| Crystal | Space group | Theory | Result | experiment |
|---|---|---|---|---|
| MgHg(CO3)2 | No. 148 | r2SCAN meta-GGA | maximum directional lattice thermal conductivity at 300 K from the Boltzmann transport equation with r2SCAN 4.69 W/m-K; Λ_50 at 300 K (phonon BTE, r2SCAN) 13.8 nm; directionally averaged lattice thermal conductivity κ_l at 300 K for a monoisotopic composition (Peierls–Boltzmann equation, r2SCAN) 4.34 W/m-K; fractional four-phonon contribution to the inverse lifetime of heat-carrying phonons at 300 K from Boltzmann transport theory at the r2SCAN level 11 % | - |
| NaN3 | P-6m2 | r2SCAN meta-GGA | electronic dielectric constant 2.29; frequency of the lowest-lying optical mode 89 cm⁻¹; max. Gamma-point phonon frequency (incl. LO/TO splitting) 2275 cm⁻¹; inverse effective dielectric constant (1/ε_∞ − 1/ε_0) 0.242 | NaN3 (R-3m): electronic permittivity 2.2 |